| Crystal | Symmetry | Method | Energy of mixing from TaNi3 and NbNi3 in the I4/mmm structure [meV/atom] |
|---|---|---|---|
| ordered Ta0.5Nb0.5Ni3 | Cmmm | MACE-MPA-0 (machine-learned potential) | -3.675 |